Calculated properties

gaseous AlMe3(OH2)⁺, doublet, cation of: aquatrimethylaluminium by ωB97X-D3(BJ) → θ_max(C–Al–O) 105 deg